Simulation summary

- barium lanthanum oxide Ba3LaO4 in #12, (001) in-plane biaxial strain of -3%: LDA density of states within about 0.2 eV of the Fermi level 0.225 states/eV per atom
- Mo-V compound MoV2 in #227: PET-OMAD-S (machine-learned potential) bulk modulus 213 GPa